Crystal, Symmetry, Functional, Remark, Enthalpy of mixing ΔH_mix from the C2/m end members SbSe₂ and BiSe₂ [meV atom⁻¹]
BiSb₃Se₈, "P1, no. 1", HSE06+D3, doubtful, 0.953